With vdW-DF, we obtain for Sr6Al2O in Fm-3m (on the lattice of Sr6In2O) an electronic DOS in a window of about ±0.2 eV centered on the Fermi energy of 1.242 states/eV per atom.
Calculations on Pb2TiBiSe6 in R-3 ((0001)-plane biaxial strain: -2%) with MS1 yield an electronic DOS in a window of about ±0.2 eV centered on the Fermi energy of 0.465 states/eV per atom.
With HISS+SOC, we obtain for TiPt3Li2 in Cmmm (in the TiPt3Au2 lattice) a calculated band gap of 0.0 eV.
With PBEsol, we obtain for Ga8N4As3Sb in P3m1 a reflectivity R(λ = 589 nm) of 27.13 %, a n(589 nm) of 3.046, an optical extinction coefficient at a wavelength of 589 nm of 0.593, a n(193 nm) of 1.530 and an optical extinction coefficient at a wavelength of 193 nm of 2.437.
Calculations on InGa2Sc3N6 in Amm2 with PBEsol yield a m_h* (harmonic average over directions) of 0.166 mₑ.
With r2SCAN, we obtain for wurtzite ZnSe in P63mc (-1.5% uniaxial strain along [11-20]) a m_h* (harmonic average over directions) of 0.347 mₑ, a strain energy per atom of 1.324 meV atom⁻¹ and a uniaxial stress (tension positive) of -1.249 GPa. Experiment gives unstrained ZnSe (phase not stated) a hole mass of 0.6 m_e (300 K, zincblende and wurtzite not distinguished).
With r2SCAN, we obtain for Ba2RuPbS6 in P4/mmm (at 3 gigapascals) a volume strain ε_V of -4.458 %.
With GFN1-xTB (tight binding), we obtain for GeSi2 in P-3m1 ((0001)-plane biaxial strain: -1.2%) a volume of 22 Å^3/atom.
With r2SCAN, we obtain for MgCu5S5Se in P3m1 (-0.75% biaxial strain in the (0001) plane) an electronic DOS in a window of about ±0.4 eV centered on the Fermi energy of 0.663 states/eV per atom, a strain energy per atom of 0.810 meV atom⁻¹ and an average in-plane normal stress (+ tensile, − compressive) of -0.889 GPa.
With r2SCAN, we obtain for C4N5S3 in P-1 (+2% biaxial strain in the (100) plane) a calculated band gap of 0.0 eV.
Calculations on NaNbWO6 in P-42_1m with HSE06 yield a calculated band gap of 3.9 eV.
Calculations on SbIn3S4Te2 in Cm with HSE06 yield a conduction-band effective mass of 0.79 mₑ.